According to HSE06 hybrid DFT, Ta3W2Co (space group P4/mmm) (on the lattice of Ta3W2Mo) has a calculated band gap of 0.00 eV.
At the PET-OMAD-S (machine-learned potential) level, GaAlS₂Se (space group Cm, #8) (remark: without LO-TO splitting) shows a top optical phonon of 483 cm⁻¹.
According to DFT (PBEsol), ordered In₀.₆Al₀.₄As (space group I-4m2, #119) has a volume of 25.9 Å³ per atom.
At the HSE06 hybrid DFT level, 2H-silver ((11-20) in-plane biaxial strain of +1%) shows a density of states within about 0.2 eV of the Fermi level of 0.256 states/eV per atom, a mean Fermi velocity of 14.52 10⁵ m/s, an energy relative to the unstrained cell of 1.070 meV/atom and a mean in-plane stress, positive in tension of 1.072 GPa.
According to r2SCAN meta-GGA, LiYTe2 (space group P4/mmm) has a volume of 28.8 Å³ per atom.
According to r2SCAN meta-GGA, CsRbTe (space group P4/nmm, #129) has a lowest optical phonon at the zone centre (negative if imaginary) of 40.55 cm⁻¹, a mean electronic relative permittivity of 3.258, a long-wavelength refractive index (mean over directions) of 1.805 and a birefringence (extraordinary less ordinary index) of 0.003.
According to HSE06 hybrid DFT, Ir₄Ni (space group R-3m, #166) ((0001) in-plane biaxial strain of -2%) has a density of states within about 0.2 eV of the Fermi level of 0.719 states/eV per atom, an energy relative to the unstrained cell of 28.49 meV/atom and a mean in-plane stress, positive in tension of -18.13 GPa.
According to EAM (force field), TiTa₄Mo (space group C2/m, #12) ([100] axis strained uniaxially by -0.75%) (remark: without LO-TO splitting) has a top optical phonon of 241 cm⁻¹.
At the r2SCAN meta-GGA level, Si2GeSn (space group Fmm2) (at 3 GPa) shows a volume of 24.4 Å³ per atom.
At the DFT (PBEsol) level, yttrium scandate (YScO₃) (space group R32, #155) shows a volume of 12.9 Å³ per atom.
At the DFT (PBEsol) level, SnGeSi (space group P3m1) (+2% biaxial strain in the (0001) plane, other dimensions held) (remark: without LO-TO splitting) shows a top optical phonon of 433 cm⁻¹.
According to r2SCAN+SOC, ZrWGeSi3 (space group P4mm) (on the lattice of TaWGeSi3) has a density of states within about 0.2 eV of the Fermi level of 0.281 states/eV per atom.